Calculated properties

compound	space group	system	functional	theoretical bandgap [eV]
CuHg$_2$AlSe$_4$	I$\bar{4}$	on the lattice of CuHg2AlS4	evGW@r2SCAN	0.90
BeZnSe$_2$	Pmn2$_1$	-	r2SCAN+D3(BJ)	2.91